Computed values

- decomposition of surface-bound MoCl<sub>5</sub> to surface-bound MoCl<sub>4</sub> and Cl on Mo(110) with 10.7 coadsorbed O atoms per nm², slab cell with a surface area of 1.12 nm²: harmonic transition-state theory on optB88-vdW//rev-vdW-DF2 (remark: the same calculation in rev-vdW-DF2 missed its lab check on clean surfaces' barriers; the layer has a lower arrangement that the search missed; the layer rearranges into a higher form than its reference, and a lower one may exist; further bonds break past the saddle) log10 of the reactive sticking coefficient at 300 °C, neglecting site blocking by the layer 0.0
- reaction Ru(C6H6)(chd)* → Ru(cyclo[CH2CHCHCHCHCH])(C6H6)* + H* on Ru(0001) precovered with 7.5 O per nm², 1.59 nm² cell, chd: 1,3-cyclohexadiene: harmonic transition-state theory on rev-vdW-DF2 (remark: this method missed its lab check on clean surfaces' barriers; any barrier to entering the layer is left out; may be too fast, as any rise to the separated fragments isn't counted) log10 of the reactive sticking coefficient at 300 °C, neglecting site blocking by the layer -2.6